{"compound": "a 6-layer stack of BN in Ab Ca Ab Bc Ab Bc stacking", "system": "sites lettered from the bottom, anions in capitals", "method": "rev-vdW-DF2", "remark": "not checked against measurements", "separation of the closest atomic planes of layers 1 and 2 (numbered bottom to top) [Å]": 3.269, "separation of the closest atomic planes of layers 2 and 3 (numbered bottom to top) [Å]": 3.258, "separation of the closest atomic planes of layers 3 and 4 (numbered bottom to top) [Å]": 3.260, "separation of the closest atomic planes of layers 4 and 5 (numbered bottom to top) [Å]": 3.258, "separation of the closest atomic planes of layers 5 and 6 (numbered bottom to top) [Å]": 3.269}
{"compound": "a 6-layer stack of WSe2 in AbA BcB CaC BcB CaC AbA stacking", "system": "sites lettered from the bottom, anions in capitals", "method": "rev-vdW-DF2", "remark": "not checked against measurements; sensitive to the choice of valence shells", "separation of the closest atomic planes of layers 1 and 2 (numbered bottom to top) [Å]": 3.182, "separation of the closest atomic planes of layers 2 and 3 (numbered bottom to top) [Å]": 3.182, "separation of the closest atomic planes of layers 3 and 4 (numbered bottom to top) [Å]": 3.184, "separation of the closest atomic planes of layers 4 and 5 (numbered bottom to top) [Å]": 3.183, "separation of the closest atomic planes of layers 5 and 6 (numbered bottom to top) [Å]": 3.182}